{"formula": "C₁₈H₁₈OSi", "sg": "P2₁", "xc": "r²SCAN+rVV10", "computed VBM–CBM gap [eV]": 3.28}
{"formula": "Pb₂Mn(BO₃)₂", "sg": "C2/m", "xc": "r²SCAN+U", "computed VBM–CBM gap [eV]": 2.24}
{"formula": "LaMg₃P₃", "sg": "R3̄", "xc": "DFT-r2SCAN", "computed VBM–CBM gap [eV]": 1.56}
{"formula": "K₃TaPo₂Se₂", "sg": "Fmm2", "xc": "DFT-HSE06", "computed VBM–CBM gap [eV]": 1.93}
{"formula": "Y₄C", "sg": "P3̄m1", "xc": "DFT-r2SCAN", "computed VBM–CBM gap [eV]": 0.00}
{"formula": "Ag2FeTeO6", "sg": "R-3", "xc": "DFT-HSE06", "computed VBM–CBM gap [eV]": 0.00}
{"formula": "LaCoTeO6", "sg": "P312", "xc": "GW (G0W0@r²SCAN)", "computed VBM–CBM gap [eV]": 3.50}
{"formula": "ScZr₂Ru₂", "sg": "Cmcm", "xc": "DFT-r2SCAN", "computed VBM–CBM gap [eV]": 0.00}